Simulation summary

G0W0 from r2SCAN predicts that Cs2TcO3F3 (P63mc) (start: r²SCAN) has a minimum direct band gap Eg (G0W0 on r2SCAN) of 6.20 eV and a direct QP gap minus fundamental QP gap (G_0W_0 from r2SCAN) of 0.00 eV. HSEsol predicts that PrAg16Ga8Al7Se32 (P-4) (remark: 4f levels left out) has a calculated energy gap of 1.81 eV. HSE gives Bi5Ir3Mo12O48 (R3) a calculated energy gap of 2.93 eV. r²SCAN predicts that La4Cu2WO8Se2 (Ccce) has a rigidity modulus of 39 GPa and a tensile modulus of 102 GPa. When TiO2 (phase not stated) is measured, the formation enthalpy is -224.6 kcal/mol. HSE gives TiO2 (Fd-3m) a ΔHf of -3.15 eV per atom. the study of doping limits (r2SCAN+rVV10, against HSE06's band edges) predicts that GaAl3Te4 (P3m1) has a lowest Fermi level attainable by p-type doping, referenced to the VBM of -0.40 eV. GGA-PBEsol gives W3Al (P4/nmm) a bulk elastic modulus of 248 GPa. r²SCAN gives MgRhO3 (R-3) a maximum local moment m_max of 0.53 μ_B, a saturation magnetization of 0.22 T, an absolute spin polarisation at the Fermi level of 100 % and an energy gain of the FM state over the most stable alternative spin configuration of 12.5 meV per magnetic atom. r2SCAN, from the Fermi surface gives HfCo2Si2 (P4/nmm) a mean plasma frequency of 3.70 eV. GGA-PBEsol gives AcHf2N3 (P-3m1) a bulk elastic modulus of 200 GPa. r²SCAN gives Ca13Pb2Ti15Tc2O48 (P1) a volume of 11.4 Å3/atom. r²SCAN gives Co2BeSi (Fm-3m) a rigidity modulus of 137 GPa and a tensile modulus of 346 GPa. r²SCAN gives Co3AlSi4 (R-3m) an average energy of a set of vacancies of 1.15 eV. RPBE gives Sc2Ni2In(001) (I41/amd) a RPBE adsorption energy of N of -0.93 eV. r2SCAN, from the Fermi surface predicts that FeAl (P21/m) has a mean plasma frequency of 2.82 eV. r²SCAN predicts that the point defect Va_Ni (q = 0) in Ni2Pd4GaSi5 (Pmc21) has a ΔM_tot per vacancy of 0.00 μ_B.